Computed values

tin-doped ZrO2 in the polar Pca2_1 phase, Sn on 18.8% of cation sites, stress-free, one Zr26Sn6O64 SQS, monodomain, 1 = long axis, 3 = polarization direction with fluorite as the nonpolar reference; r2SCAN+rVV10 (remark: not checked against measurements); elastic constant C11: 218 GPa; elastic constant C22: 358 GPa; elastic constant C33: 338 GPa; elastic constant C23: 102 GPa; elastic constant C13: 29 GPa; elastic constant C12: 81 GPa
wurtzite AlN with silicon substituted on 6.25% of cation sites and a compensating cation-vacancy concentration of 2.08% of cation sites, stress-free, Al44Si3N48 SQS supercell, one configuration, monodomain; r2SCAN meta-GGA (remark: not checked against measurements); elastic constant C11: 396 GPa; elastic constant C12: 133 GPa; elastic constant C13: 101 GPa; elastic constant C33: 374 GPa; elastic constant C44: 120 GPa
titanium-doped HfO2 in the polar Pca2_1 phase, Ti on 25% of cation sites, stress-free, one Hf24Ti8O64 SQS, monodomain, 1 = long axis, 3 = polarization direction with fluorite as the nonpolar reference; DFT-LDA (remark: not checked against measurements); elastic constant C11: 376 GPa; elastic constant C22: 405 GPa; elastic constant C33: 394 GPa; elastic constant C23: 132 GPa; elastic constant C13: 108 GPa; elastic constant C12: 143 GPa
Li and Al co-doped wurtzite ZnO (8.33% and 8.33% of cation sites, respectively), stress-free, Zn40Li4Al4O48 SQS supercell, one configuration, monodomain; DFT (PBEsol) (remark: not checked against measurements); elastic constant C11: 190 GPa; elastic constant C12: 110 GPa; elastic constant C13: 94 GPa; elastic constant C33: 188 GPa; elastic constant C44: 37 GPa